Calculated properties

Q: What does PBEsol give for a single layer of Ga₂Te₃ adopting an α-In₂Se₃-type lattice (in a form with both metals fourfold, on the polar form's lattice) (remark: not checked against measurements; the gap closes away from the polar form, so it's sensitive to the k-mesh; the polar form is unstable)?
A: The energy measured from that of the polar configuration is -42.05 meV per 5-atom cell.

Q: What does rev-vdW-DF2//r²SCAN+rVV10 give for the reaction Ti(tfac)2* + Htfac(g) → Ti(tfac)3* + H* (on O) (tfac = trifluoroacetylacetonate) at a top Ti atom (originally bonded to 5 O) on bare (110) surface of rutile TiO₂ (cell area 1.15 nm²) (remark: not checked against measurements; a state may be metastable; crowded by its periodic images; sensitive to the slab's thickness)?
A: The reaction energy of ligand uptake is -0.52 eV.

Q: What does ωB97M-V/SMD//B3LYP-D4 with no outer waters give for the aqueous conversion of [Zr(H3SiO4)2(OH)3(H2O)]⁻ (distorted octahedral, singlet, ligand bound by 2 O, protonated at O ×6) to [Zr(H3SiO4)2(OH)3]⁻ (trigonal bipyramidal, singlet, ligand bound by 2 O, protonated at O ×6) (balanced by liquid water; ligand, in any protonation state: silicate) (remark: not checked against measurements)?
A: The Gibbs energy change under standard-state conditions at 25 °C is 3.6 kJ mol⁻¹.

Task: estimate the optB88-vdW//rev-vdW-DF2 result for the loss of one H atom from adsorbed HCHO to the Mo(110) surface, leaving HCO* and H*, at a fluorine precoverage of 10.7 atoms per nm² (A = 1.12 nm²) (remark: the same calculation in rev-vdW-DF2 missed its lab check on clean surfaces' barriers; the layer rearranges into a higher form than its reference, and a lower one may exist; the layer has a lower arrangement that the search missed).
Answer: barrier height from the adsorbed reactant to the transition state 0.49 eV and ETS − E(separately adsorbed products) 0.95 eV

Q: What does r²SCAN with semicore states give for an O atom (bonded to 1 Ga and 3 Zn at 1.87 to 2.22 Å) in amorphous Ga-Zn mixed oxide with a molar Ga-to-Zn ratio of 2:1 (melt-quench model no. 7, without defects) (remark: such values missed their lab check; a learned potential made the glass; the sign means little, as η is near 1)?
A: The electric quadrupole coupling constant C_Q of the O-17 nucleus is -2.46 MHz.

Q: What does r²SCAN+rVV10 give for the ligand transfer F* + BCl3 → Cl* + BFCl2, which hands Cl to a top Sc atom (originally bonded to 5 F; already with 1 Cl in place of as many F) on fivefold site of ScF₃(100) (cell area 1.62 nm²) (remark: this method missed its lab check on barriers; a higher saddle may lie on the way; a lower path may exist; other bonds change too; the barrier may be largely the molecule's release from another site; the product has a lower form; the saddle covers only part of the step; the saddle may be that of another motion)?
A: The max_(i<j) (Ej − Ei) along the reaction path, including desorption is 1.46 eV.

Task: estimate the r²SCAN on r²SCAN+rVV10 geometries result for the adsorbed product of the step TiCl4 → TiCl3* + Cl* on p(2×1)-O/W(110) (0.5 ML, threefold hollow) (coverage 0.88 × 10¹⁴ cm⁻²) (remark: the product may have lower forms).
Answer: adsorbate-modified work function 5.32 eV

Q: What does r²SCAN on HSE06 geometries give for B on Mg's site next to F on O's site in MgO in Fm-3m (charge -1, spin 1/2, about Cs symmetry, nucleus: Mg with 5 O at 2.02 to 2.42 Å and 1 B at 2.25 Å, 2.25 Å from the atom with the most spin) (remark: the isotropic part lacks core polarization)?
A: The A_iso(²⁵Mg) is -48.0 MHz and the axial component b of the ²⁵Mg hyperfine tensor (A∥ = A_iso + 2b) is -2.49 MHz.

Q: What does RPBE//r²SCAN+rVV10 give for the etch step *NH + HF(g) → F (on 1 W) + *NH-H (HF splitting its H-F bond; once the site has reacted with 1 HF) on bare tetragonal W2N(001), of the β-Mo2N type (cell area 1.46 nm²) (remark: not checked against measurements; a higher saddle may lie on the way; its electronic state is in doubt; the saddle covers only a later part of the step; the saddle covers only part of the step; the surface is metastable, as it has a lower form)?
A: The activation energy of the reverse reaction is 1.61 eV.

Q: What does G0W0@ωB97X-D3(BJ)//ωB97X-D3(BJ) give for gaseous Fe(CO)3(NMe3) (name: tricarbonyl(trimethylamine)iron) (remark: not checked against measurements)?
A: The negative of the energy of occupied level 13 relative to vacuum, counted from the highest, degenerate levels grouped is 14.7 eV, the negative of the energy of occupied level 14 relative to vacuum, counted from the highest, degenerate levels grouped is 15.0 eV, the negative of the energy of occupied level 15 relative to vacuum, counted from the highest, degenerate levels grouped is 15.0 eV, the negative of the energy of occupied level 16 relative to vacuum, counted from the highest, degenerate levels grouped is 15.0 eV, the negative of the energy of occupied level 17 relative to vacuum, counted from the highest, degenerate levels grouped is 15.3 eV and the negative of the energy of occupied level 18 relative to vacuum, counted from the highest, degenerate levels grouped is 17.0 eV.

Q: What does r2SCAN give for a near-interface O vacancy in Al₂O₃/4H-SiC(0001) (0.8 Å into a-Al₂O₃ from interface 1, Al₂O₃/4H-SiC(0001) (Si face)) (remark: one site in one model; includes a wider rearrangement of the stack; a lower structure may be missing; the same calculation in HSE06 missed its lab check)?
A: The defect level (+2/0) above EV of 4H-SiC is 0.67 eV.

Task: estimate the BEEF-vdW on rev-vdW-DF2 geometries result for an ordered monolayer of the silanetriol C12H28O3Si (O-H* + R-Si(OH)3 → O-Si(OH)2R* + H2O, R = dodecyl) on hydroxylated m-ZrO₂(1̄11), 4.5 bridging OH groups per nm² (grafting density 2.25 molecules/nm², 1 per simulation cell) (remark: this kind of calculation missed its lab check; such changes were mostly too negative; the silanes aren't cross-linked; protons moved, so the layer isn't quite the equation's product; includes a rearrangement of the surface).
Answer: work function change upon coating (vacuum level shift, no band bending) -0.60 eV

Q: What does transition-state theory on RPBE with r²SCAN+rVV10's prefactor give for one Cu adatom on the Pt(111) surface biaxially compressed by 3% (remark: not checked against measurements; only a scale, as the barrier is under 3 kT)?
A: The surface-diffusion hop rate per path, lowest-barrier direction, 400 °C is 2.2e+11 s⁻¹.

Q: What does r²SCAN+rVV10 on rescaled rev-vdW-DF2 geometries give for Ir in place of one Rh atom 2.3 Å below the Al/Rh-terminated RhAl(110) surface (remark: the same calculation in rev-vdW-DF2 missed its lab check on pure metals; reference state: run without spin, though it may be magnetic)?
A: The segregation energy E_seg with respect to the same type of site at a depth of 4.3 Å (negative if this site is favoured) is 0.05 eV.

Task: estimate the RPBE result for Cu substituting for Ru at the coincidence interface of RuAl(110) with O-terminated α-quartz SiO2(0001) (one solute atom per 1.26 nm², matched at 10:6 surface cells, rotated by 0°, SiO2 strained by 1.1% and -1%) (remark: the same calculation in r2SCAN missed its lab check; an idealized interface, with no sites tried inside the SiO2; the partner has distorted; the host has moments that may be an artifact; the interface was relaxed in a higher electronic state; the conductor would break within itself first; the fracture surfaces are metastable; the bare oxygen-rich face may have a lower form).
Answer: Rice-Wang embrittlement energy per solute atom, signed negative for embrittlers and positive for cohesion enhancers, solute ending up on the RuAl fracture surface 0.88 eV

Task: estimate the r2SCAN result for (0001) cleavage through a layer of substitutional Zr on Ru sites in Ru in P6₃/mmc (zirconium sheet concentration 3.95/nm², equivalent to 1 in every 4 primitive planar cells, neutral supercell, to be split at an interlayer distance of 2.13 Å, Zr in the still intact crystal).
Answer: q_Bader(Zr) 1.57 e, d_min(Zr-Ru) 2.704 Å and expansion perpendicular to the sheet 0.13 Å

Task: estimate the B2GP-PLYP-D3(BJ)//ωB97X-D3(BJ) result for the gas-phase dissociative ionization e⁻ + AlCl(NMe2) → AlCl + NMe2⁺ (rearranged) + 2 e⁻ (remark: not checked against measurements).
Answer: 0 K thermochemical threshold energy 7.69 eV

Q: What does r2SCAN give for N on C's site at the Si core of the 90° Shockley partial in SiC in F-43m (Burgers vector 1/6⟨112⟩, line along ⟨110⟩, glide plane (111), core structure: glide set, with the double-period reconstruction, one defect per 12.3 Å of line) (remark: this method missed its lab check in Si)?
A: The binding energy to the dislocation in charge state +1 (positive = attractive) is 0.36 eV.

Task: estimate the HSE06 on r²SCAN geometries result for an O atom (bonded to 1 In, 2 Ga and 1 Zn; 2.85 Å from the defect) at an O vacancy holding one H (charge -1; as H on metal; the missing O was bonded to 2 In, 1 Ga and 1 Zn; nearest metals In at 1.8 Å, Zn at 1.9 Å, Ga at 2.3 Å, In at 2.6 Å and Zn at 3.0 Å) in amorphous-phase InGaZnO₄ (remark: such values missed their lab check; a learned potential made the glass; it may ionize in a larger cell; metals trap two of the electrons, and in HSE06 such forms are almost never as stable as charge +1).
Answer: electric quadrupole coupling constant C_Q of the O-17 nucleus -2.90 MHz

Q: What does HSE06 ΔSCF on r²SCAN+rVV10 geometries give for a surface Zn atom (bonded to 3 O, and to F of the adsorbate; 2.6 Å below the adsorbate-free surface's top heavy atom) beside reacted HF (split into F (on Zn) and H (on O)) on fluorinated hexagonal (wurtzite) ZnO(101̄0) with a surface F density of 11.9 nm⁻² (coverage 0.75 × 10¹⁴ cm⁻²) (remark: its lab check passed, but had no case like this; the surface is metastable, as it has a lower form; its calibration, in a metal, may not carry over; other products may be lower)?
A: The Zn 2p3/2 BE (vs. E_vac of the adsorbate-free surface, one-point calibration to experiment) is 1028.21 eV.

Task: estimate the B3LYP-D4/C-PCM result for the second intermediate in the NH₂O⁻-mediated aqueous cleavage of the Si-Si bond of the silicon model cluster SiH₂F-SiH₃ (3 further explicit waters, etchant at 1 mol/L, associative path; at this point: adduct).
Answer: Si–Si distance to the leaving group 2.431 Å

Task: estimate the ωB97X-D3(BJ) result for the transition state of the gas-phase protolysis SiBr4 + CH3CH2OH → SiBr3OCH2CH3 + HBr (singlet path).
Answer: imaginary frequency ν‡ (absolute value) 160 cm⁻¹ and overall charge on the first reactant's atoms by Hirshfeld (stockholder) partitioning -0.25 e

Q: What does r²SCAN+rVV10 give for the band of the symmetric C-H stretch of CH3 bonded to C (one mode per cell) at the reacting site after the step O-MoCl4* + AlEt3 → O-MoEtCl3* + AlEt2Cl (earlier: MoCl5 binds at O-H and loses Cl as HCl) on low-cristobalite SiO₂(101) (single-silanol coverage: 4.9 nm⁻²) (simulation cell of 1.6 nm²) (remark: the product may have lower forms)?
A: The mean bond length ⟨r⟩ of the stretching bonds is 1.094 Å and the longitudinal Cartesian force constant between the bonded atoms is 29.6 eV/Å².

Q: What does r2SCAN give for the Pt interstitial in ordered Ga₀.₂₅Al₀.₇₅P in P4̄3m (alloy with an ordered atomic arrangement) (remark: the spin is unsure; a lower state may be missing)?
A: The number of unpaired spins in charge state +2 is 0.0, the number of unpaired spins in charge state +1 is 1, the number of unpaired spins in charge state 0 is 0.0 and the on-site magnetic moment of Pt in the +1 charge state, integrated over the PAW sphere is 0.20 Bohr magnetons.